Simulation summary

Formula; Symmetry; Method; Remark; Result
HfTeSe4(100) surface; No. 10; r2SCAN+rVV10; -; surface energy 0.15 J/m^2
RaTe3O8; P42/m; r2SCAN+rVV10; -; E_form -1.56 eV atom⁻¹
Ga5Mn2Sc(101) surface; No. 139; DFT-r2SCAN; -; workfunction 4.42 eV
In4Y3Ca; No. 166; r2SCAN+rVV10; -; E_form -0.60 eV atom⁻¹
Dy2Se2S; No. 71; r2SCAN+rVV10; 4f levels left out; calculated energy band gap 1.34 eV
InGa2Sb3; Cc; an independent-particle absorption spectrum (r2SCAN, shifted to HSE06's gap); -; "calculated optical absorption edge minus bandgap 0.08 eV; optical birefringence at 589 nm 0.165; refractive index n (λ = 589 nm) 4.71"
Mg2Si2As3P; No. 5; DFT-HSE06; -; calculated energy band gap 1.83 eV
CaSrGe; No. 62; DFT-r2SCAN; -; "aa component of the lattice thermal conductivity tensor at room temperature (BTE with r2SCAN force constants) 1.71 W/(m·K); b-axis κ_l at room temperature obtained by solving the BTE with the r²SCAN functional 1.89 W/(m·K); κ_L along c at room temperature (r2SCAN-BTE) 1.88 W/(m·K); Λ_50 at room temperature (phonon BTE, r2SCAN) 18.1 nm; Tr(κ_L)/3 of the isotopically pure material at room temperature (BTE, r2SCAN functional) 1.86 W/(m·K); four-phonon contribution to the total scattering rate of heat-carrying phonons at room temperature (BTE, r2SCAN) 9.9 %"
Co8Zr3Mg(01-15) surface; No. 160; DFT-r2SCAN; -; surface energy 2.31 J/m^2
Sc4AsS3; Cmmm; DFT-r2SCAN; -; E_form -1.99 eV atom⁻¹
ThSe2 (thorium diselenide); No. 62; r2SCAN+rVV10; -; incompressibility 87 GPa
Fe2Ba3TeO9; No. 186; r2SCAN+U; -; "maximum local magnetic moment 3.85 Bohr magnetons; μ_0M 0.00 T; energy of the lowest non-ferromagnetic order relative to the ferromagnetic state -235 meV per magnetic atom"
PtHf3N; No. 62; DFT-r2SCAN; -; "density 14.79 g/cm3; formation energy with respect to competing phases 45 meV/atom; E_coh per atom 7.23 eV atom⁻¹; DOS at E_F 0.35 per eV per atom"
Gd3FeO6; Cmc21; DFT-r2SCAN; -; mean atomic volume 13.9 A^3/atom
MnTh3(023) surface; No. 63; DFT-r2SCAN; -; surface energy 1.12 J/m^2
ReCaSr2O6; No. 14; Meep, on r2SCAN; -; "wire-grid PER at 365 nm 6.3 dB; pass-axis transmittance of the wire grid at 365 nm 85 %"